Simulation summary

According to r2SCAN meta-GGA, Se on O's site at the I1 stacking fault on (0001) in ZnO (P63mc) (charge 0) (remark: not checked against measurements) has a ΔE_seg (site adjacent to the fault plane, nearest position, negative = segregation favored) of -0.058 eV, an E_seg at the most stable site near the fault, negative for binding of -0.068 eV and a Δγ per 1% of sites (dilute random solution estimate) of -0.7 mJ/m².
At the r2SCAN meta-GGA level, B_i at the I1 fault lying in the (0001) plane in Ru (P6_3/mmc) (remark: not checked against measurements) shows an E_seg at the most favorable fault site, negative for attraction to the fault of -0.854 eV.
According to HSE06 on r2SCAN geometries, substitutional Fe on the In sublattice at an anti-phase boundary on (110) in InAs (F-43m) (with an in-plane translation away from the ideal structure, q = 0) (remark: not checked against measurements; an electronic state is unsure; the reference site may not be converged) has a ΔE_seg (site adjacent to the fault plane, nearest position, negative = segregation favored) of 0.007 eV and an E_seg at the most stable site near the fault, negative for binding of -0.016 eV.
According to PBEsol on rescaled r2SCAN geometries (VASP), a substitutional sulfur atom occupying the silicon site at the (0001) stacking fault of type I3 (T2) in Si (P6_3/mmc) (defect charge of 0) (remark: not checked against measurements) has a ΔE_seg (site adjacent to the fault plane, nearest position, negative = segregation favored) of 0.090 eV and an E_seg at the most stable site near the fault, negative for binding of -0.017 eV.
At the rev-vdW-DF2 level, the P_Ta defect 0.8 Å beneath the Si-terminated (10-12) surface of TaSi2 (P shifts off the site during geometry optimization) (remark: this method missed its lab check on pure metals; reference state: metastable, as a structure with a displaced host atom lies lower) shows a segregation energy relative to the equivalent site 4.2 Å below the surface (negative if this site is favored) of -2.01 eV.
According to rev-vdW-DF2, one In-for-Al substitution 1.1 Å deep in Al3Ti(110) with Al termination (remark: this method missed its lab check on pure metals; reference state: not fully relaxed) has a segregation energy relative to the equivalent site 4.0 Å below the surface (negative if this site is favored) of -0.39 eV.
According to r2SCAN (VASP), bismuth at a substitutional germanium site at the extrinsic stacking fault on the (111) plane in Ge (Fd-3m) (defect charge of +1) (remark: not checked against measurements) has a ΔE_seg (site adjacent to the fault plane, nearest position, negative = segregation favored) of -0.013 eV and an E_seg at the most stable site near the fault, negative for binding of -0.073 eV.
At the PBEsol on r2SCAN geometries level, Pd on Ir's site at the intrinsic stacking fault on (111) in Ir (Fm-3m) (remark: not checked against measurements) shows a ΔE_seg (site adjacent to the fault plane, nearest position, negative = segregation favored) of -0.123 eV.
According to r2SCAN meta-GGA, substitutional Zr on the Al sublattice at an anti-phase boundary on (110) in NiAl (Pm-3m) (R = 1/2[1-11], after in-plane sliding away from the ideal structure) (remark: not checked against measurements) has a ΔE_seg (site adjacent to the fault plane, nearest position, negative = segregation favored) of -0.286 eV.
According to RPBE on r2SCAN geometries, Pd on Cu's site at the coherent twin boundary on (111) in Cu (Fm-3m) (remark: not checked against measurements) has a ΔE_seg (site adjacent to the fault plane, nearest position, negative = segregation favored) of 0.004 eV and an E_seg at the most stable site near the fault, negative for binding of 0.000 eV.
At the PBEsol on r2SCAN geometries level, substitutional Sb on the W site at the maximum of the generalized stacking fault energy (GSFE) curve for 1/2[11-1] slip on the (112) plane in W (Im-3m) (remark: not checked against measurements) shows a ΔE_seg (site adjacent to the fault plane, nearest position, negative = segregation favored) of -1.328 eV.
At the RPBE on r2SCAN geometries level, substitutional Fe on the Mo site at the maximum of the generalized stacking fault energy (GSFE) curve for 1/2[1-11] slip on the (110) plane in Mo (Im-3m) (remark: not checked against measurements) shows a ΔE_seg (site adjacent to the fault plane, nearest position, negative = segregation favored) of -0.364 eV.
At the PBEsol on r2SCAN geometries level, Co on Sc's site at the superlattice intrinsic stacking fault on (111) in Al3Sc (Pm-3m) (with a shift of 1/3[-1-12]) (remark: not checked against measurements; the reference site may not be converged; the guest's magnetic state differs between sites; a lower structure may be missing; this method finds another magnetic state) shows a ΔE_seg (site adjacent to the fault plane, nearest position, negative = segregation favored) of -0.381 eV.
At the PBEsol on rescaled r2SCAN geometries (VASP) level, the Al_Si substitutional defect at a (0001) double Shockley SF (DSSF) with (6,2) stacking in SiC (P6_3mc) (4H, Zhdanov sequence towards the Si face, q = -1) (remark: not checked against measurements; uncertain by about 0.01 eV from the potential step across the fault) shows a segregation energy (on the site nearest the fault plane, negative if bound, from the bulk's hexagonal site, from the side of the polar fault on which the guest's energy is lower) of 0.215 eV and a segregation energy (on the lowest site near the fault, negative if bound, from the bulk's hexagonal site, from the side of the polar fault on which the guest's energy is lower) of 0.078 eV.
According to r2SCAN meta-GGA, substitutional Bi solute on the Zr site at the (0001) deformation fault (I2) in Zr (P6_3/mmc) (remark: not checked against measurements) has a ΔE_seg (site adjacent to the fault plane, nearest position, negative = segregation favored) of -0.486 eV.
According to RPBE on r2SCAN geometries, Ru on Al's site at the top of the slip by 1/6[11-2] on (111) in Al (Fm-3m) (remark: not checked against measurements) has a ΔE_seg (site adjacent to the fault plane, nearest position, negative = segregation favored) of 0.139 eV and an E_seg at the most stable site near the fault, negative for binding of -0.052 eV.
At the r2SCAN meta-GGA level, Al-site Mn at the (111) ISF in AlN (F-43m) (defect charge of -1) (remark: not checked against measurements) shows a dopant segregation energy at the site closest to the fault plane, taken from the side of the polar fault with the lower dopant energy, negative values meaning segregation is favored of 0.459 eV and a dopant segregation energy at the most favorable site near the fault, taken from the side of the polar fault with the lower dopant energy, negative values meaning segregation is favored of -0.017 eV.
At the RPBE on rescaled rev-vdW-DF2 geometries level, N_Co in CoSi(100) (Co/Si-terminated, site depth 3.0 Å) (N shifts off the site during geometry optimization) (remark: the same calculation in rev-vdW-DF2 missed its lab check on pure metals) shows a segregation energy relative to the equivalent site 4.3 Å below the surface (negative if this site is favored) of -0.40 eV.
At the r2SCAN meta-GGA level, Rh on Au's site at the coherent twin boundary on (111) in Au (Fm-3m) (remark: not checked against measurements) shows a ΔE_seg (site adjacent to the fault plane, nearest position, negative = segregation favored) of 0.065 eV and an E_seg at the most stable site near the fault, negative for binding of 0.039 eV.
At the PBEsol on r2SCAN geometries level, substitutional La on the Ag site at the maximum of the generalized stacking fault energy (GSFE) curve for 1/6[11-2] slip on the (111) plane in Ag (Fm-3m) (remark: not checked against measurements) shows a ΔE_seg (site adjacent to the fault plane, nearest position, negative = segregation favored) of -0.173 eV.
At the r2SCAN (VASP) level, substitutional Zn on the Ga sublattice at an anti-phase boundary on (110) in GaP (F-43m) (with an in-plane translation away from the ideal structure, q = -1) (remark: not checked against measurements; the reference site may not be converged) shows a ΔE_seg (site adjacent to the fault plane, nearest position, negative = segregation favored) of 0.249 eV and an E_seg at the most stable site near the fault, negative for binding of -0.068 eV.
At the PBEsol on r2SCAN geometries level, substitutional La on the Rh site at the maximum of the generalized stacking fault energy (GSFE) curve for 1/6[11-2] slip on the (111) plane in Rh (Fm-3m) (remark: not checked against measurements) shows a ΔE_seg (site adjacent to the fault plane, nearest position, negative = segregation favored) of -0.466 eV.
According to r2SCAN meta-GGA, Al vacancy at the (110) antiphase boundary in RhAl (Pm-3m) (R = 1/2[1-11], after in-plane sliding away from the ideal structure) (remark: not checked against measurements; the reference site may not be converged) has a ΔE_seg (site adjacent to the fault plane, nearest position, negative = segregation favored) of 1.183 eV and an E_seg at the most stable site near the fault, negative for binding of 0.500 eV.
At the RPBE on rescaled rev-vdW-DF2 geometries level, one molybdenum atom substituting for nickel in the uppermost plane of the nickel-terminated (100) face of delta-Ni2Si (cell edges b₀ < a₀ < c₀) (remark: the same calculation in rev-vdW-DF2 missed its lab check on pure metals) shows a segregation energy relative to the equivalent site 4.4 Å below the surface (negative if this site is favored) of 0.72 eV.